First-principles data

- CrSi (P213), (001) surface, 4.5 Å film: r2SCAN workfunction 4.6 eV; vs observed: CrSi (P213): work function 3.47 eV (298 K)
- orthorhombic NbWMo (Fmm2, #42), (010) surface plane, thickness t = 11.3 Å: PBEsol workfunction 4.7 eV